Calculated properties

crystal; symmetry; case; method; magnetic moment [Bohr magnetons per atom]; lab value
Pd7Ni; Fm-3m, no. 225; -; r2SCAN; 0.5; -
LaNiSb; F-43m, no. 216; at the lattice parameters of LuNiSb; PBEsol; 0.0; -
Na2Rh; Fm-3m, no. 225; under 1 GPa; PBEsol; 0.1; -
YMoGe; P4/nmm, no. 129; -; PBEsol; 0.0; -
magnetite (ferrosoferric oxide); -; uniaxial strain ε = +1.5% along [001]; PBEsol; 0.9; unstrained Fe3O4 (magnetite, Fd-3m): saturation moment per atom = 0.586 μB (0 K)
Fe2CuAl3; P4/mmm, no. 123; +1.5% uniaxial deformation along [110], cell otherwise fixed; LDA; 0.0; -
AgCuF6; P312; +1.2% shear strain between [11-20] and [1-100]; r2SCAN+D4; 0.0; -
VSeTe; P3m1, no. 156; -; rVV10; 0.4; -